{"compound": "RaHf2N3", "space_group": "P-3m1", "method": "DFT-r2SCAN", "density [g/cm³]": 11.72, "energy above competing phases [meV/atom]": 128, "cohesive energy [eV/atom]": 6.25, "states at Fermi level [per eV per atom]": 0.21}
{"compound": "kagome Fe3Sn2", "space_group": "R-3m", "system": "H_i defect", "method": "DFT-r2SCAN", "binding energy of one added H atom [eV]": -0.09, "volume that one added H atom takes up [Å³]": 1.7, "change of the cell's net moment with one H atom added [μB]": -0.23, "net moment lost on adding one H atom [μB]": 0.23}
{"compound": "Pd3Cd", "space_group": "P6_3/mmc", "method": "DFT-r2SCAN", "shear modulus [GPa]": 29, "Young's modulus [GPa]": 82}
{"compound": "MgScGaO4 (001) surface", "space_group": "P2/m", "method": "DFT-r2SCAN", "ionization energy [eV]": 7.12}
{"compound": "TlPdSe2", "space_group": "Cmcm", "method": "DFT-r2SCAN", "energy of formation [eV/atom]": -0.32}
{"compound": "Ca4InO", "space_group": "Cmcm", "system": "(021) surface", "method": "r2SCAN+rVV10", "surface energy [J/m2]": 0.76}
{"compound": "Mn3Ga7 (11-1) surface", "space_group": "C2/m", "method": "DFT-r2SCAN", "surface energy [J/m2]": 0.90}
{"compound": "Fe12B4As3", "space_group": "P42/mmc", "method": "DFT-r2SCAN", "density [g/cm³]": 7.48, "energy above competing phases [meV/atom]": 79, "cohesive energy [eV/atom]": 4.81, "states at Fermi level [per eV per atom]": 0.44}
{"compound": "Pd5Tl3 (30-1) surface", "space_group": "C2/c", "method": "DFT-r2SCAN", "work function [eV]": 4.37}
{"compound": "Ni4MnRe4As2TeO28", "space_group": "P312", "method": "r2SCAN+U+rVV10", "theoretical band gap with spin-orbit coupling [eV]": 2.37}
{"compound": "BAs", "space_group": "P63mc", "system": "interstitial H", "method": "the study of a defect (r2SCAN, against HSE06's band edges)", "defect's formation energy in mid-gap, under the growth that favours it [eV]": 2.70}
{"compound": "NpAl3", "space_group": "Pm-3m", "method": "DFT-r2SCAN", "volume [Å³/atom]": 19.4}